Calculated properties

At the r²SCAN level, orthorhombic Ca3SnH2 [Cmcm, orthorhombic] shows a hole effective mass along a of 0.21 m0, an effective mass of holes in the b direction of 1.8 m0 and a hole effective mass along the c axis of 2.2 m0.

At the r²SCAN level, Zr2NbRu3 [Cmmm] shows a reflectance at 450 nm of 54 %, a reflectance at 550 nm of 53 %, a reflectance at 633 nm of 54 % and a reflectance at 650 nm of 54 %.

At the HSE06 level, triclinic Os3Al2Si3 [P-1, triclinic] shows a calculated band-gap energy of 1.13 eV.

At the r²SCAN+U level, monoclinic Y3VO5(OH)3 [P2_1/m, monoclinic] shows an effective density of states at the valence band edge at 300 K of 1.2e+21 cm^-3, a VB1–VB2 splitting in the spin channel of the VBM of 0.00 eV and an E_VBM − E_VBM(opposite spin) of 1.92 eV.

According to r²SCAN, Sr12Ga6Sn [Im-3] has an E_form of -0.37 eV atom⁻¹.

According to r²SCAN+rVV10, Tl3Sc3NpSe8 [R-3m] has an energy above the hull (EAH) of 18 meV per atom, a crystal binding energy relative to isolated atoms of 4.56 eV atom⁻¹ and a ρ_calc of 6.46 g cm⁻³.

At the r²SCAN level, monoclinic Hf2ZrFeIr2Al3 [Cm, monoclinic] shows an average volume per atom of 16.7 A^3/atom.

According to r²SCAN, La2Ni3SnGe4 [P-4m2] has a distance between the nearest nickel and germanium atoms of 2.35 Å, a distance between the nearest tin and germanium atoms of 2.68 Å and a distance between the nearest lanthanum and germanium atoms of 3.19 Å.

According to r²SCAN+rVV10, triclinic TlUH2F8 [P-1, triclinic] has a size of the spin moment per uranium atom with spin-orbit interaction included of 0.80 Bohr magnetons and a total spin moment (SOC included) of 0.94 μB per formula unit.

At the HSE06 level, cubic Cs2CdSnBr6 [Fm-3m, cubic] shows a calculated direct band gap of 2.71 eV, a calculated electronic band gap Eg with SOC included of 1.80 eV and a calculated SOC-corrected minimum direct gap of 2.67 eV.

At the r²SCAN level, monoclinic NbV2Al2 [C2/m, monoclinic] shows a color coordinate L* of 78, a CIELAB a* of 2, a b* (CIELAB color) of 0.00 and a chroma (C*ab) of 2.

At the r²SCAN shifted to the HSE06 gap level, orthorhombic CaCu2O4 [Pmna, orthorhombic] shows a long-wavelength limit of the optical refractive index n∞ of 2.39, an optical permittivity ε_opt of 5.70, a refractive index at 589 nm of 2.63, a long-wavelength Δn of 0.544, a birefringence at 589 nm of 0.719 and an E_onset (direct absorption, α = 1/μm) of 2.70 eV.